- TaNiAs in Pnma, #62: PBE net moment 0.00 μB/atom
- PbCrO2 in P4/mmm: PBEsol+U net moment 0.00 μB/atom
- CaMn₂Sb₂ in P3̄m1, #164, -2.4% (0001) biaxial strain: r2SCAN net moment 0.00 μB/atom
- MnFePd in I4mm, #107, same cell size and shape as MnFeNi: PBE net moment 0.00 μB/atom
- MoCo₂Al in Fm3̄m, #225: PBE net moment 0.68 μB/atom
- MoVS₃Se in P3m1, #156, under uniaxial strain of +1.5% in the [11̄00] direction: PBE+D3(BJ) net moment 0.14 μB/atom
- MnHfSi in Cmcm: PBEsol net moment 0.39 μB/atom
- MgCr₂O₄ in Cmc2₁, #36, under uniaxial strain of -0.5% in the [001] direction: PBE net moment 0.00 μB/atom
- B2 NiMn in Pm-3m: r2SCAN net moment 2.38 μB/atom
- MnFePt₂ in Pmmm, #47: PBE net moment 0.00 μB/atom
- FeGe₂ in Fmmm, #69, under biaxial strain of +2% in the (110) plane, other dimensions fixed: RPBE net moment 0.00 μB/atom
- Nd₂O₂Te in P3̄m1, #164: PBEsol net moment 1.20 μB/atom
- MnCoF2Cl2 in Cmmm: rSCAN net moment 0.33 μB/atom
- Y₂MnSe₄ in P3m1, #156, pressurized to 1.5 GPa: MS2 net moment 0.71 μB/atom
- NbNi₃ in Pm3̄m, #221: RPBE net moment 0.17 μB/atom
- MoSbF in P6̄m2, #187: LDA net moment 0.31 μB/atom
- WReS₃Se in P3m1, #156: LDA net moment 0.05 μB/atom
- WMn₃Co₄P₄ in Pm, #6: r2SCAN net moment 0.91 μB/atom
- RuRhCo₂ in P2/m, #10: PBEsol net moment 1.07 μB/atom
- HfNbZrTiO8 in I-4, +3.6% biaxial strain in the (001) plane: PBE net moment 0.04 μB/atom
- Co₃Ag₃Sn₂ in R3̄m, #166: PBEsol net moment 0.41 μB/atom
- FePtPd₆ in P4/mmm, #123, same cell size and shape as FePtNi₆: PBE net moment 0.51 μB/atom
- SrFe₂TiO₆ in P4/mmm, #123: r2SCAN net moment 0.88 μB/atom
- Hf₂Cr₃Ir in P6₃/mmc, #194: PBE net moment 0.00 μB/atom